compound; symmetry; functional; conduction-band effective mass [m_e]
Cr1 Mg1 O7 P2; P1̄; r²SCAN+U; 3.20